{"compound": "LaPdNiSb2", "space_group": "P4/nmm, No. 129", "method": "BEEF-vdW", "density of states within about 0.2 eV of the Fermi level [states/eV per atom]": 0.425}
{"compound": "MoNi2(001) surface", "space_group": "Cmcm, No. 63", "system": "6.2 Å film", "method": "r2SCAN meta-GGA", "work function [eV]": 4.9}
{"compound": "In3Al3PAs5", "space_group": "R3", "system": "neutral In vacancy, 24-atom cell", "method": "N12", "remark": "doubtful: the moment doesn't fit the electron count, so bands are partly filled on this k-mesh", "calculated widest gap near the Fermi level [eV]": 0.559, "calculated gap between filled and empty levels [eV]": 0.000}
{"compound": "ordered CsNa0.5Li1.5As", "space_group": "Pm, No. 6", "system": "point defect Sr_Na, 1 in 4", "method": "SevenNet-0 (machine-learned potential)", "substitution energy [eV]": -0.5}
{"compound": "TiCoAgAl", "space_group": "P4mm, No. 99", "method": "rVV10", "calculated band gap [eV]": 0.0}
{"compound": "InCuHfSeS2", "space_group": "P21/m, No. 11", "method": "PET-OMat-S (machine-learned potential)", "volume [Å³/atom]": 23}
{"compound": "β-PbO", "system": "point defect Na_Pb, 1 in 16", "method": "rVV10", "lattice constant a [Å]": 5.891, "lattice constant b [Å]": 5.523, "lattice constant c [Å]": 4.846, "mean distance from the doped site to its 4 nearest neighbours [Å]": 2.376, "change in volume per atom [%]": -1.594}
{"compound": "KIrS2", "system": "film, in (11-20) orientation,, about 11 Å thick (on the ordered crystal's own axes), with Ag for the outermost K", "method": "r2SCAN meta-GGA", "electron affinity [eV]": 4.5}
{"compound": "Sr3In4Al2", "space_group": "C2/m", "system": "(010) surface, 7.3 Å film", "method": "HSE06 hybrid DFT", "density of states within about 0.2 eV of the Fermi level [states/eV per atom]": 0.542}
{"compound": "Ga5AlP4Sb2", "space_group": "Cm, No. 8", "method": "PET-MAD-S 1.6 (machine-learned potential)", "shear modulus (Hill average) [GPa]": 39.48, "Young's modulus (Hill average) [GPa]": 98.65, "highest zone-centre vibration of the computed cell [cm⁻¹]": 446.8, "Poisson's ratio (Hill average)": 0.249, "Vickers hardness (empirical estimate) [GPa]": 5.961, "longitudinal speed of sound in a polycrystal [km/s]": 5.149}
{"compound": "stannite Cu2CdSiTe4", "system": "point defect Ru_Cd, 1 in 4", "method": "DFT (PBEsol)", "remark": "doubtful", "substitution energy [eV]": 2.3}
{"compound": "LiTcF6", "space_group": "Fm-3m", "system": "neutral Tc-on-Li antisite, 32-atom cell", "method": "r2SCAN meta-GGA", "remark": "doubtful: the average over energy may be far from the value at the Fermi level itself, and can even change the other way", "density of states within about 0.4 eV of the Fermi level [states/eV per atom]": 0.883}
{"compound": "Sc2Al3Si2", "space_group": "C2/m, No. 12", "method": "BEEF-vdW", "volume [Å³/atom]": 17}
{"compound": "Co4Pt", "space_group": "I4/m", "system": "(110) surface, 4.0 Å film", "method": "DFT (PBEsol)", "mean distance to the nearest neighbour [Å]": 2.370, "distance between the film's outermost nuclei [Å]": 2.938, "shortest distance between two atoms [Å]": 2.340}
{"compound": "Mo6Cr7(10-11) surface", "space_group": "R-3m, No. 166", "system": "4.1 Å film", "method": "mBEEF", "remark": "doubtful: it includes the strain energy of another functional's geometry", "surface energy [J/m2]": 2.9}
{"compound": "BaGaSnH", "space_group": "P3m1", "system": "(11-20) surface, 11.3 Å film", "method": "HSE06 hybrid DFT", "ionization energy [eV]": 3.9}